Simulation summary

## amorphous Ni64Al20P16
r²SCAN results
remark: a learned potential made the glass
Kubo-Greenwood dc resistivity at T = 300 K: 153 micro-ohm cm

## amorphous W58B37Ta5
r²SCAN results
remark: a learned potential made the glass
Kubo-Greenwood dc resistivity at T = 300 K: 170 micro-ohm cm